| Compound | System | Method | Hf-N Wiberg bond order (bond to the leaving group) | Intrinsic atomic orbital charge on the central Hf [e] | Intrinsic atomic orbital charge on the leaving N [e] |
|---|---|---|---|---|---|
| first intermediate in the aqueous cleavage of the Hf-N bond of HfF3-NHHf(OH)3 (a cluster model of the oxidised surface of a nitride of Hf) by H2O2 (keeping its O-O bond) | 3 further explicit waters, etchant at 1 mol/L, a path on which the metal first binds the new group; at this point: with the bond whole and a new group other than water on the metal | ωB97M-V/SMD//B3LYP-D4 | 0.44 | 1.84 | -0.98 |